Simulation summary

Al$_2$Se$_5$ in I4/m, tetragonal (-2% axial strain in the [100] direction) was studied in evGW0@r²SCAN, where its computed E$_g$ equals 2.67 eV.